Relaxed structures from a DFT study of interstitial H near the interface of Al2O3 on 4H-SiC(0001)

They can include metastable forms and reference structures, such as a clean host or a free molecule. Learned potentials proposed many of the starting structures, and made any amorphous part.

A periodic cell (Al50C75H5O81Si75, charge +1), relaxed in r2SCAN:
286
Lattice="11.0974 0 0 -0.4268 11.0892 0 0.2194 0.2714 24.2736" pbc="T T T"
C 8.172 0.785 0.115
C 10.321 3.067 0.217
C 7.308 3.732 0.204
C 4.273 4.412 0.154
C 6.483 6.639 0.194
C 3.423 7.5 0.25
C 0.434 8.193 0.2
C 8.688 8.905 0.234
C 5.582 9.617 0.151
C 0.053 0.08 0.285
C 5.168 1.503 0.308
C 2.573 10.473 0.251
C 2.207 2.323 0.368
C 1.287 5.222 0.37
C 9.455 5.965 0.421
Si 4.73 6.155 0.692
Si 6.91 8.392 0.713
Si 6.482 0.257 0.788
Si 8.601 2.509 0.784
Si 5.605 3.255 0.832
Si 3.901 9.213 0.833
Si 8.997 10.675 0.844
Si 0.452 1.829 0.878
Si 7.727 5.432 0.886
Si 1.695 7.001 0.855
Si 0.865 9.884 0.871
Si 3.484 1.062 0.972
Si 2.63 4.04 0.992
Si 10.7 4.725 1.046
Si 9.914 7.683 0.977
C 6.464 0.287 2.717
C 8.595 2.511 2.722
C 5.596 3.261 2.746
C 4.733 6.201 2.658
C 6.939 8.437 2.666
C 3.884 9.205 2.73
C 9.022 10.657 2.748
C 3.47 1.042 2.821
C 0.489 1.793 2.776
C 2.618 4.016 2.843
C 7.727 5.459 2.78
C 1.749 6.957 2.772
C 9.879 7.695 2.835
C 0.916 9.913 2.769
C 10.714 4.73 2.879
Si 5.212 7.95 2.958
Si 1.751 0.548 3.417
Si 9.866 1.295 3.393
Si 6.889 2.021 3.364
Si 3.908 2.776 3.435
Si 8.994 4.221 3.431
Si 6.021 4.982 3.387
Si 3.037 5.747 3.413
Si 8.169 7.179 3.399
Si 2.178 8.677 3.408
Si 10.297 9.43 3.415
Si 7.318 10.169 3.369
Si 4.345 10.905 3.412
Si 0.906 3.501 3.461
Si 0.056 6.465 3.461
H 4.661 7.718 4.524
C 1.752 0.545 5.307
C 9.861 1.291 5.293
C 6.874 2.018 5.275
C 3.895 2.765 5.318
C 0.905 3.5 5.336
C 8.998 4.236 5.318
C 6.008 4.99 5.293
C 3.046 5.733 5.314
C 0.054 6.463 5.336
C 8.148 7.199 5.291
C 2.188 8.68 5.308
C 10.293 9.428 5.303
C 7.299 10.147 5.269
C 4.317 10.89 5.303
C 5.133 7.926 5.5
Si 6.452 0.294 5.922
Si 3.457 1.041 5.936
Si 0.471 1.773 5.944
Si 8.573 2.512 5.934
Si 5.605 3.253 5.93
Si 2.611 3.995 5.948
Si 7.722 5.474 5.934
Si 9.864 7.701 5.934
Si 6.902 8.437 5.933
Si 0.898 9.912 5.94
Si 9.008 10.655 5.923
Si 10.713 4.732 5.953
Si 4.731 6.156 6.025
Si 1.759 6.955 5.958
Si 3.848 9.211 6.011
C 6.44 0.288 7.805
C 3.457 1.038 7.818
C 0.473 1.769 7.824
C 8.566 2.513 7.82
C 5.605 3.261 7.816
C 2.611 3.995 7.832
C 10.712 4.73 7.831
C 7.728 5.481 7.813
C 1.756 6.945 7.838
C 9.857 7.701 7.808
C 6.86 8.427 7.815
C 0.902 9.9 7.823
C 8.998 10.652 7.805
C 4.737 6.197 7.877
C 3.869 9.181 7.873
Si 8.135 0.784 8.45
Si 5.171 1.532 8.44
Si 10.277 2.996 8.448
Si 10.714 11.127 8.446
Si 2.183 2.27 8.46
Si 7.307 3.77 8.47
Si 4.317 4.471 8.482
Si 1.324 5.217 8.473
Si 9.434 5.981 8.456
Si 6.457 6.698 8.485
Si 3.452 7.442 8.494
Si 0.466 8.173 8.464
Si 8.572 8.927 8.453
Si 5.591 9.661 8.484
Si 2.592 10.418 8.489
C 8.112 0.778 10.342
C 5.17 1.545 10.309
C 10.264 2.983 10.327
C 9.45 5.997 10.324
C 8.565 8.934 10.327
C 10.719 11.112 10.327
C 2.19 2.275 10.367
C 7.314 3.793 10.382
C 4.319 4.476 10.366
C 1.324 5.201 10.374
C 6.461 6.698 10.365
C 3.448 7.437 10.381
C 0.476 8.159 10.355
C 5.58 9.65 10.383
C 2.598 10.423 10.382
Si 0.467 1.757 10.916
Si 8.548 2.5 10.911
Si 5.615 3.258 10.947
Si 8.989 10.653 10.923
Si 6.4 0.291 10.995
Si 3.48 1.063 10.978
Si 2.613 3.996 10.971
Si 10.685 4.724 10.954
Si 4.757 6.211 10.976
Si 1.741 6.914 10.987
Si 9.851 7.718 10.975
Si 6.868 8.419 11.018
Si 3.87 9.163 10.983
Si 0.895 9.879 10.97
Si 7.783 5.535 11.053
H 0.497 1.71 12.39
O 10.583 4.672 12.536
H 4.728 6.185 12.466
O 6.177 0.345 12.623
O 8.426 2.443 12.569
O 5.601 3.19 12.615
O 2.757 4.011 12.648
O 1.82 6.867 12.648
O 9.743 7.896 12.625
O 6.907 8.286 12.615
O 3.751 9.255 12.632
O 0.876 9.679 12.612
O 9.068 10.739 12.555
O 3.625 1.153 12.651
O 8.007 5.696 12.682
Al 4.247 10.832 13.495
Al 3.993 2.897 13.587
Al 8.116 7.434 13.574
Al 9.35 4.128 13.67
Al 1.999 8.487 13.695
Al 10.174 9.44 13.704
Al 9.567 1.058 13.761
Al 6.902 2.368 13.767
Al 2.548 5.434 13.941
O 10.323 2.638 14.137
O 10.497 11.137 14.407
O 7.963 1.034 14.613
O 5.135 1.945 14.647
O 7.735 3.776 14.603
O 8.7 8.921 14.624
O 2.71 10.161 14.61
O 3.931 4.404 14.735
O 2.877 7.098 14.735
O 0.464 8.742 14.785
O 2.05 1.726 14.868
Al 1.11 11.1 14.874
O 1.259 4.577 14.966
Al 0.704 2.832 15.054
O 9.757 5.254 15.054
O 5.156 10.459 15.141
O 7.613 6.833 15.246
Al 7.93 5.148 15.735
Al 6.688 11.181 15.78
Al 0.13 5.516 15.983
Al 3.827 9.623 16.072
Al 8.146 8.392 16.224
Al 4.744 1.389 16.26
Al 4.444 4.413 16.419
Al 2.847 7.175 16.494
O 10.959 2.404 16.629
Al 0.377 8.624 16.608
O 0.596 10.699 16.61
O 0.984 6.898 16.652
O 6.236 4.4 16.758
O 4.537 8.011 16.82
O 6.404 1.384 16.899
O 2.317 8.896 16.859
O 7.371 10.02 16.902
O 3.478 11.13 17.036
O 4.059 2.793 17.137
O 9.704 8.463 17.152
O 8.88 5.071 17.321
O 3.259 5.548 17.27
Al 0.233 0.959 17.556
O 0.337 4.716 17.637
Al 6.854 2.957 17.68
Al 10.032 3.58 17.745
O 7.297 7.454 17.72
Al 1.92 10.462 17.857
O 8.529 2.624 18.078
Al 5.632 7.784 18.196
O 1.843 1.125 18.374
Al 1.871 5.189 18.4
Al 8.654 6.49 18.357
O 9.661 11.228 18.54
Al 3.279 2.138 18.576
O 0.581 9.082 18.608
Al 7.12 10.319 18.68
O 5.542 9.487 18.883
Al 9.9 9.09 18.967
O 10.627 2.625 19.229
O 2.38 3.579 19.2
O 6.171 3.46 19.349
Al 9.151 1.469 19.392
O 9.83 7.252 19.423
O 2.68 10.026 19.366
O 4.601 1.201 19.468
O 5.365 6.455 19.501
O 7.367 0.816 19.56
O 8.188 9.308 19.608
Al 4.304 10.484 19.649
O 1.69 6.449 19.678
O 8.143 5.518 19.766
Al 1.781 8.421 19.813
Al 6.483 5.114 19.924
Al 1.013 2.845 20.094
Al 5.933 2.042 20.436
O 3.393 8.139 20.574
Al 9.439 6.289 20.916
O 10.216 9.709 20.941
O 1.517 1.374 21.03
Al 4.426 6.889 21.027
O 9.621 1.168 21.197
O 0.682 4.182 21.182
Al 1.505 5.815 21.417
Al 8.53 9.191 21.392
O 4.519 10.339 21.419
Al 11.16 0.272 21.478
O 1.372 9.073 21.507
O 4.426 2.559 21.595
O 3.423 5.477 21.594
O 11.023 6.838 21.739
O 8.293 7.405 21.711
O 7.205 2.338 21.791
O 6.448 5.142 21.77
O 5.724 7.876 21.841
O 9.251 4.69 22.017
Al 3.031 9.338 22
O 7.282 10.358 21.965
Al 2.985 1.448 22.102
Al 8.264 0.946 22.368
Al 5.76 9.6 22.448
Al 7.66 3.954 22.506
Al 6.889 6.779 22.535
Al 0.003 8.519 22.513
Al 3.935 4.06 22.591
Al 10.848 4.196 22.724
O 2.75 10.965 23.011
O 0.395 0.364 23.136
O 3.508 8.053 23.103
O 9.388 9.158 23.105
O 2.603 2.814 23.169
O 1.234 5.25 23.217
H 5.36 1.772 23.487
H 9.729 6.282 23.606

A periodic cell (Al50C75H5O81Si75, charge +1), relaxed in r2SCAN:
286
Lattice="11.0974 0 0 -0.4268 11.0892 0 0.2194 0.2714 24.2736" pbc="T T T"
C 8.17 0.784 0.117
C 10.319 3.068 0.218
C 7.307 3.733 0.206
C 4.274 4.424 0.169
C 6.478 6.642 0.212
C 0.43 8.195 0.203
C 8.673 8.901 0.25
C 5.579 9.616 0.168
C 0.049 0.079 0.289
C 5.166 1.504 0.309
C 3.422 7.503 0.274
C 2.578 10.467 0.273
C 2.205 2.324 0.37
C 1.285 5.224 0.372
C 9.453 5.966 0.422
Si 4.733 6.173 0.743
Si 6.478 0.254 0.79
Si 8.599 2.508 0.782
Si 5.601 3.257 0.831
Si 6.89 8.389 0.76
Si 8.991 10.671 0.846
Si 0.45 1.828 0.876
Si 7.724 5.435 0.889
Si 1.695 7.004 0.859
Si 3.913 9.202 0.879
Si 0.865 9.885 0.873
Si 3.482 1.062 0.972
Si 2.63 4.043 0.991
Si 10.697 4.727 1.045
Si 9.908 7.686 0.979
C 6.463 0.287 2.719
C 8.594 2.511 2.722
C 5.596 3.257 2.745
C 4.735 6.216 2.698
C 6.917 8.432 2.69
C 3.464 1.049 2.821
C 0.484 1.794 2.775
C 2.612 4.014 2.843
C 7.727 5.459 2.784
C 1.747 6.958 2.777
C 9.876 7.694 2.839
C 3.887 9.2 2.764
C 0.908 9.916 2.772
C 9.016 10.657 2.752
C 10.712 4.731 2.879
Si 5.205 7.952 3.261
Si 1.747 0.55 3.413
Si 9.862 1.293 3.388
Si 6.888 2.018 3.358
Si 3.906 2.779 3.428
Si 8.993 4.222 3.426
Si 6.016 4.981 3.373
Si 3.041 5.744 3.402
Si 8.157 7.189 3.393
Si 2.179 8.686 3.4
Si 10.292 9.43 3.412
Si 7.311 10.155 3.363
Si 4.338 10.909 3.399
Si 0.903 3.5 3.455
Si 0.054 6.466 3.456
H 4.111 7.529 5.07
C 5.127 7.945 5.225
C 1.75 0.547 5.305
C 9.857 1.285 5.293
C 6.882 2.015 5.272
C 3.895 2.774 5.315
C 0.904 3.499 5.334
C 9.006 4.233 5.316
C 6.033 4.964 5.283
C 3.05 5.734 5.315
C 0.051 6.463 5.335
C 8.133 7.195 5.294
C 2.19 8.686 5.308
C 10.287 9.426 5.302
C 7.281 10.132 5.273
C 4.32 10.928 5.294
Si 6.456 0.301 5.92
Si 3.451 1.056 5.931
Si 0.468 1.771 5.941
Si 8.577 2.511 5.931
Si 5.61 3.237 5.926
Si 2.607 3.993 5.946
Si 7.736 5.465 5.933
Si 9.858 7.702 5.932
Si 6.893 8.427 5.941
Si 0.893 9.915 5.936
Si 9.002 10.649 5.922
Si 10.716 4.731 5.95
Si 4.768 6.092 5.991
Si 1.751 6.958 5.96
Si 3.855 9.27 5.965
C 6.442 0.291 7.802
C 3.458 1.041 7.812
C 0.474 1.77 7.822
C 8.569 2.513 7.819
C 5.608 3.261 7.811
C 2.612 3.997 7.828
C 10.715 4.73 7.83
C 7.733 5.479 7.811
C 4.75 6.212 7.836
C 1.755 6.946 7.834
C 9.856 7.7 7.806
C 6.853 8.424 7.806
C 3.886 9.177 7.829
C 0.902 9.9 7.818
C 8.998 10.652 7.804
Si 8.137 0.786 8.449
Si 5.172 1.534 8.438
Si 10.279 2.996 8.448
Si 8.574 8.928 8.447
Si 10.715 11.128 8.444
Si 2.184 2.27 8.459
Si 7.31 3.768 8.469
Si 4.32 4.474 8.466
Si 1.325 5.217 8.472
Si 9.438 5.98 8.455
Si 6.464 6.696 8.477
Si 3.455 7.447 8.467
Si 0.466 8.174 8.461
Si 5.594 9.665 8.475
Si 2.596 10.417 8.47
C 8.114 0.779 10.34
C 5.171 1.547 10.305
C 10.267 2.983 10.327
C 9.451 5.997 10.322
C 0.476 8.159 10.349
C 8.565 8.934 10.32
C 10.721 11.112 10.324
C 2.193 2.276 10.364
C 7.316 3.793 10.38
C 4.323 4.483 10.35
C 1.325 5.202 10.371
C 6.461 6.699 10.353
C 3.453 7.44 10.357
C 5.581 9.651 10.37
C 2.604 10.42 10.365
Si 0.469 1.757 10.915
Si 8.549 2.5 10.912
Si 5.617 3.261 10.943
Si 8.991 10.654 10.921
Si 6.401 0.292 10.99
Si 3.483 1.062 10.971
Si 2.616 3.998 10.965
Si 10.686 4.724 10.954
Si 7.783 5.536 11.049
Si 4.758 6.216 10.963
Si 1.745 6.917 10.978
Si 9.851 7.718 10.972
Si 6.869 8.421 11.011
Si 3.873 9.163 10.971
Si 0.899 9.877 10.963
H 0.502 1.71 12.389
O 10.58 4.674 12.535
H 4.726 6.193 12.452
O 6.177 0.339 12.617
O 3.627 1.147 12.643
O 8.426 2.442 12.568
O 5.598 3.19 12.61
O 2.765 4.013 12.641
O 1.829 6.871 12.637
O 9.742 7.899 12.621
O 6.905 8.288 12.607
O 3.757 9.252 12.619
O 0.884 9.678 12.603
O 9.068 10.737 12.552
O 8 5.705 12.676
Al 4.25 10.824 13.491
Al 3.991 2.892 13.586
Al 8.111 7.436 13.572
Al 9.355 4.122 13.674
Al 1.998 8.485 13.693
Al 10.173 9.439 13.705
Al 9.568 1.054 13.761
Al 6.902 2.369 13.768
Al 2.551 5.43 13.943
O 10.326 2.633 14.135
O 10.501 11.135 14.401
O 7.962 1.033 14.61
O 5.137 1.942 14.643
O 7.737 3.778 14.598
O 8.696 8.921 14.621
O 2.713 10.155 14.601
O 3.931 4.399 14.735
O 2.875 7.094 14.733
O 0.463 8.743 14.78
O 2.054 1.725 14.86
Al 1.113 11.097 14.874
O 1.259 4.574 14.963
Al 0.706 2.828 15.056
O 9.758 5.25 15.055
O 5.16 10.452 15.135
O 7.614 6.831 15.243
Al 7.931 5.147 15.737
Al 6.688 11.179 15.781
Al 0.131 5.513 15.985
Al 3.829 9.62 16.07
Al 8.146 8.391 16.226
Al 4.745 1.391 16.26
Al 4.445 4.411 16.421
Al 2.845 7.173 16.493
O 10.963 2.4 16.629
O 0.982 6.898 16.647
Al 0.376 8.624 16.607
O 0.596 10.701 16.609
O 6.237 4.396 16.756
O 4.535 8.009 16.822
O 2.315 8.896 16.85
O 6.405 1.385 16.897
O 7.369 10.018 16.903
O 3.477 11.13 17.025
O 4.059 2.791 17.14
O 9.705 8.466 17.151
O 8.883 5.068 17.321
O 3.258 5.546 17.269
Al 0.237 0.958 17.566
O 0.341 4.713 17.637
Al 6.855 2.955 17.687
Al 10.036 3.577 17.748
O 7.295 7.45 17.719
Al 1.923 10.458 17.854
O 8.533 2.624 18.082
Al 5.631 7.782 18.201
O 1.85 1.118 18.377
Al 1.875 5.185 18.407
Al 8.648 6.483 18.361
O 9.663 11.223 18.543
Al 3.283 2.134 18.582
O 0.581 9.081 18.612
Al 7.119 10.316 18.684
O 5.543 9.484 18.888
Al 9.899 9.086 18.971
O 10.636 2.615 19.226
O 2.382 3.574 19.204
Al 9.152 1.464 19.396
O 6.168 3.46 19.352
O 9.827 7.248 19.422
O 2.691 10.012 19.354
O 4.603 1.195 19.473
O 5.361 6.457 19.507
O 7.368 0.815 19.558
O 8.187 9.304 19.611
O 1.692 6.448 19.679
Al 4.307 10.477 19.664
O 8.138 5.513 19.768
Al 1.782 8.426 19.823
Al 6.478 5.115 19.934
Al 1.016 2.842 20.103
Al 5.931 2.043 20.443
O 3.384 8.135 20.598
Al 9.437 6.289 20.92
O 10.21 9.701 20.95
O 1.521 1.37 21.036
Al 4.426 6.89 21.042
O 9.623 1.164 21.198
O 0.68 4.183 21.182
Al 1.507 5.817 21.42
Al 8.52 9.186 21.401
O 4.515 10.335 21.431
Al 11.161 0.265 21.482
O 1.369 9.091 21.515
O 4.429 2.558 21.6
O 3.423 5.475 21.598
O 11.024 6.843 21.737
O 8.286 7.398 21.714
O 7.208 2.338 21.791
O 6.444 5.143 21.777
O 5.725 7.878 21.849
O 9.251 4.69 22.017
Al 3.029 9.334 22.026
O 7.274 10.359 21.968
Al 2.99 1.444 22.113
Al 8.264 0.943 22.371
Al 7.659 3.955 22.509
Al -0.004 8.525 22.515
Al 5.755 9.599 22.47
Al 3.942 4.065 22.602
Al 6.883 6.782 22.554
Al 10.846 4.198 22.725
O 2.755 10.963 23.028
O 0.389 0.356 23.14
O 3.515 8.049 23.124
O 9.373 9.151 23.115
O 2.606 2.817 23.171
O 1.23 5.253 23.218
H 5.359 1.769 23.488
H 9.726 6.285 23.608

A periodic cell (Al50C75H5O81Si75, charge +1), relaxed in r2SCAN:
286
Lattice="11.0974 0 0 -0.4268 11.0892 0 0.2194 0.2714 24.2736" pbc="T T T"
C 8.166 0.781 0.117
C 10.316 3.064 0.215
C 7.305 3.731 0.205
C 4.273 4.421 0.165
C 6.476 6.641 0.214
C 0.424 8.196 0.197
C 5.573 9.612 0.176
C 0.045 0.075 0.29
C 5.164 1.5 0.31
C 3.419 7.499 0.275
C 8.664 8.9 0.257
C 2.578 10.461 0.281
C 2.203 2.317 0.365
C 1.281 5.22 0.364
C 9.451 5.966 0.42
Si 4.734 6.173 0.743
Si 6.475 0.249 0.794
Si 8.596 2.504 0.781
Si 5.6 3.254 0.828
Si 1.687 7.004 0.845
Si 6.88 8.386 0.78
Si 8.987 10.669 0.848
Si 0.448 1.825 0.874
Si 7.722 5.434 0.888
Si 3.912 9.193 0.896
Si 0.862 9.883 0.874
Si 3.482 1.057 0.975
Si 2.627 4.035 0.977
Si 10.694 4.724 1.039
Si 9.902 7.687 0.976
C 6.459 0.282 2.721
C 8.591 2.508 2.721
C 5.596 3.254 2.744
C 4.731 6.209 2.696
C 6.897 8.425 2.71
C 3.465 1.046 2.824
C 0.483 1.792 2.775
C 2.608 4.002 2.831
C 7.726 5.459 2.782
C 1.735 6.954 2.764
C 9.871 7.696 2.836
C 3.881 9.188 2.78
C 0.904 9.913 2.773
C 9.013 10.656 2.752
C 10.709 4.727 2.876
Si 3.034 5.732 3.33
Si 5.182 7.934 3.346
Si 1.748 0.548 3.412
Si 9.86 1.292 3.388
Si 6.886 2.012 3.358
Si 3.909 2.776 3.423
Si 0.901 3.5 3.449
Si 8.988 4.219 3.423
Si 6.017 4.978 3.37
Si 0.042 6.465 3.444
Si 8.151 7.192 3.398
Si 2.172 8.681 3.399
Si 10.288 9.431 3.412
Si 7.308 10.151 3.371
Si 4.337 10.898 3.407
H 3.329 6.845 5.248
C 1.756 0.552 5.304
C 9.87 1.299 5.293
C 6.878 2.015 5.272
C 3.898 2.792 5.314
C 0.922 3.522 5.332
C 9.006 4.229 5.314
C 6.045 4.965 5.278
C 3.046 5.77 5.259
C 0.014 6.458 5.327
C 8.145 7.201 5.296
C 5.171 7.927 5.276
C 2.172 8.669 5.309
C 10.291 9.433 5.303
C 7.304 10.154 5.277
C 4.318 10.9 5.298
Si 6.456 0.294 5.917
Si 3.462 1.044 5.93
Si 0.479 1.78 5.94
Si 8.575 2.51 5.931
Si 5.619 3.248 5.927
Si 7.748 5.474 5.93
Si 9.839 7.714 5.933
Si 6.881 8.441 5.925
Si 3.892 9.181 5.936
Si 0.896 9.922 5.937
Si 9.008 10.662 5.922
Si 2.616 3.989 5.968
Si 10.705 4.727 5.952
Si 4.879 6.198 5.972
Si 1.635 6.995 5.99
C 6.445 0.293 7.801
C 3.465 1.046 7.809
C 0.482 1.779 7.821
C 8.571 2.516 7.818
C 5.614 3.266 7.81
C 2.62 4.013 7.828
C 10.715 4.733 7.83
C 7.737 5.484 7.809
C 4.753 6.216 7.824
C 1.751 6.946 7.838
C 9.86 7.707 7.808
C 6.87 8.435 7.811
C 3.888 9.174 7.821
C 0.907 9.906 7.818
C 9.006 10.661 7.806
Si 8.14 0.788 8.448
Si 5.179 1.536 8.435
Si 10.281 2.999 8.449
Si 10.721 11.135 8.445
Si 2.192 2.273 8.456
Si 7.315 3.774 8.467
Si 4.336 4.487 8.46
Si 1.321 5.219 8.478
Si 9.439 5.987 8.457
Si 6.473 6.712 8.475
Si 3.466 7.454 8.462
Si 0.461 8.187 8.469
Si 8.576 8.937 8.451
Si 5.598 9.663 8.469
Si 2.608 10.415 8.461
C 8.118 0.783 10.34
C 5.177 1.552 10.302
C 10.27 2.987 10.326
C 4.328 4.489 10.346
C 9.455 6.003 10.323
C 8.572 8.94 10.325
C 10.727 11.119 10.325
C 2.2 2.283 10.359
C 7.32 3.798 10.379
C 1.327 5.205 10.371
C 6.465 6.705 10.352
C 3.454 7.442 10.353
C 0.48 8.165 10.352
C 5.585 9.655 10.369
C 2.609 10.424 10.36
Si 0.476 1.764 10.914
Si 8.552 2.503 10.911
Si 5.621 3.265 10.941
Si 8.996 10.659 10.922
Si 6.405 0.295 10.989
Si 3.489 1.065 10.967
Si 2.623 4.003 10.963
Si 10.687 4.728 10.955
Si 7.786 5.541 11.049
Si 4.763 6.221 10.96
Si 1.749 6.921 10.977
Si 9.854 7.724 10.975
Si 6.873 8.427 11.01
Si 3.877 9.167 10.967
Si 0.906 9.885 10.963
H 0.514 1.72 12.388
H 4.729 6.198 12.449
O 10.582 4.676 12.536
O 6.18 0.345 12.616
O 3.629 1.15 12.64
O 8.429 2.446 12.568
O 5.601 3.194 12.607
O 2.769 4.017 12.638
O 1.832 6.874 12.636
O 9.746 7.901 12.624
O 6.908 8.291 12.606
O 3.759 9.254 12.616
O 0.889 9.683 12.603
O 9.072 10.742 12.553
O 8.002 5.707 12.676
Al 4.253 10.827 13.489
Al 3.995 2.894 13.583
Al 8.113 7.438 13.572
Al 9.355 4.122 13.673
Al 2.002 8.489 13.691
Al 10.173 9.441 13.706
Al 9.57 1.055 13.763
Al 6.903 2.368 13.765
Al 2.553 5.431 13.943
O 10.329 2.634 14.134
O 10.501 11.136 14.405
O 7.964 1.033 14.61
O 5.138 1.942 14.64
O 7.737 3.777 14.597
O 8.696 8.923 14.622
O 2.716 10.156 14.6
O 3.933 4.399 14.734
O 2.877 7.095 14.732
O 0.466 8.748 14.779
O 2.056 1.723 14.859
Al 1.114 11.095 14.875
O 1.261 4.573 14.962
Al 0.709 2.827 15.055
O 9.759 5.249 15.054
O 5.162 10.452 15.133
O 7.616 6.831 15.243
Al 7.932 5.146 15.735
Al 6.69 11.179 15.78
Al 0.133 5.512 15.984
Al 3.831 9.62 16.069
Al 8.146 8.391 16.226
Al 4.746 1.391 16.258
Al 4.446 4.411 16.421
Al 2.845 7.173 16.493
O 10.964 2.398 16.628
O 0.982 6.898 16.644
Al 0.377 8.625 16.607
O 0.597 10.7 16.611
O 6.238 4.396 16.756
O 4.535 8.009 16.822
O 2.315 8.895 16.849
O 6.406 1.386 16.895
O 7.369 10.017 16.904
O 3.478 11.13 17.023
O 4.06 2.79 17.138
O 9.706 8.467 17.149
O 8.883 5.065 17.319
O 3.258 5.545 17.267
Al 0.237 0.958 17.568
O 0.342 4.711 17.636
Al 6.857 2.955 17.687
Al 10.038 3.574 17.747
O 7.295 7.449 17.719
Al 1.925 10.458 17.853
O 8.534 2.623 18.083
Al 5.63 7.78 18.202
O 1.852 1.117 18.378
Al 1.876 5.182 18.406
Al 8.646 6.479 18.361
O 9.664 11.22 18.545
Al 3.286 2.132 18.581
O 0.58 9.079 18.613
Al 7.119 10.314 18.685
O 5.543 9.481 18.889
Al 9.898 9.082 18.97
O 10.639 2.61 19.223
O 2.385 3.572 19.203
Al 9.153 1.461 19.396
O 6.167 3.458 19.351
O 9.825 7.244 19.419
O 2.693 10.008 19.351
O 4.605 1.191 19.471
O 5.36 6.456 19.508
O 7.368 0.814 19.557
O 8.187 9.304 19.612
O 1.691 6.446 19.677
Al 4.307 10.473 19.667
O 8.137 5.509 19.767
Al 1.781 8.425 19.824
Al 6.476 5.113 19.935
Al 1.019 2.836 20.101
Al 5.933 2.04 20.441
O 3.382 8.133 20.6
Al 9.436 6.287 20.918
O 1.522 1.365 21.037
Al 4.425 6.889 21.044
O 10.207 9.695 20.959
O 9.622 1.161 21.199
O 0.678 4.178 21.177
Al 1.504 5.814 21.416
Al 8.513 9.184 21.404
O 4.512 10.333 21.434
Al 11.16 0.262 21.483
O 1.368 9.094 21.514
O 4.43 2.553 21.598
O 3.421 5.471 21.596
O 11.023 6.844 21.734
O 8.284 7.395 21.712
O 7.208 2.336 21.79
O 6.442 5.141 21.778
O 5.724 7.877 21.851
O 9.25 4.687 22.015
Al 3.027 9.332 22.03
O 7.267 10.358 21.968
Al 2.993 1.436 22.113
Al 8.262 0.94 22.372
Al 7.658 3.954 22.508
Al -0.012 8.53 22.509
Al 5.75 9.596 22.478
Al 3.944 4.06 22.597
Al 6.882 6.781 22.556
Al 10.844 4.19 22.72
O 2.758 10.958 23.035
O 0.388 0.352 23.141
O 3.516 8.046 23.125
O 9.359 9.149 23.119
O 2.606 2.811 23.168
O 1.225 5.246 23.213
H 5.356 1.762 23.489
H 9.726 6.284 23.606
